First-principles data

Task: estimate the ωB97X-D3(BJ) result for the gas-phase reaction Si(OCH3)3(CH2CH2CH3) + Si(NH2)4 → Si(NH2)3(NHSi(OCH3)2(CH2CH2CH3)) + CH3OH (second reactant: a molecular model of an amino group; surface modeled: silicon nitride).
Answer: interatomic distance R(Si-N) of the newly created bond in the first product 1.71 Å, first-product Mayer bond order for the newly created Si–N bond 1.17, net atomic charge on the first product's reaction-site Si from Hirshfeld population analysis 0.50 e, distance between the newly bonded H and O atoms in the second product 0.96 Å and Mayer bond index for the H-O bond formed in the second product 0.98

Q: What does B3LYP-D4/C-PCM give for the second transition state (TS2) for breaking the Si-N bond of the Si3N4 model cluster Si(NH₂)₂F-NHSiH₃ with NH₃ in water (3 further explicit waters, etchant at 1 mol/L, associative path; at this point: H transfer)?
A: The Si(central)–N(leaving) bond length is 1.748 Å and the imaginary frequency (absolute value) is 989 1/cm.